Simulation summary

Task: estimate the r²SCAN result for Mo(Cr) Σ3 (111)/[1-10] symmetric tilt grain boundary, bcc Mo host with Cr at the boundary (solute at the most compressed Mo site of the GB, 1 atom per 0.69 nm²) (remark: this method missed its lab check).
Answer: impurity segregation energy with respect to the substitutional position in bulk Mo (negative = attractive) -0.66 eV